First-principles data

Rh₆ScZr₅ [Cmmm], (010)-oriented surface, film 6.9 angstroms in thickness; hybrid DFT (HSE06); DOS near E_F (about ±0.2 eV): 0.473 states/eV per atom
HfNi₂Si₂ [I4/mmm], (100)-oriented surface, film 3.7 angstroms in thickness; DFT (r2SCAN); DOS near E_F (about ±0.2 eV): 0.508 states/eV per atom
Ag₃Zr₂ [P4/nmm]; WC; DOS near E_F (about ±0.2 eV): 0.639 states/eV per atom
Cu₂Ni₅Ti [I4/mmm]; v2-sregTM; DOS near E_F (about ±0.2 eV): 0.703 states/eV per atom
AsGa₂InN₂ [P3m1]; DFT (PBEsol); DOS near E_F (about ±0.2 eV): 0.094 states/eV per atom; G_Hill: 39.65 GPa; aggregate Young's modulus Y (VRH): 106.1 GPa; elastic constant C11: 165.8 GPa; elastic constant C12: 85.66 GPa; elastic constant C13: 66.25 GPa
CMoN₂Nb₃ [Immm]; DFT (PBEsol); DOS near E_F (about ±0.2 eV): 0.394 states/eV per atom; G_Hill: 173.0 GPa; aggregate Young's modulus Y (VRH): 436.0 GPa; isotropic Poisson ratio (VRH): 0.260; polycrystalline P-wave velocity: 7.917 km s⁻¹; speed of sound (shear waves, polycrystal): 4.510 km s⁻¹
FNiO₂ [C222₁], (110)-oriented surface, film 4.0 angstroms in thickness; r2SCAN+SOC; DOS near E_F (about ±0.2 eV): 0.281 states/eV per atom; highest spin moment of any atom: 1.358 Bohr magnetons; largest magnitude of the atomic orbital moment μ_L: 0.070 Bohr magnetons
Pt₂W, thin film exposing the (010) face, around 8 angstroms thick, outermost platinum swapped out for iridium; DFT (r2SCAN); DOS near E_F (about ±0.2 eV): 1.107 states/eV per atom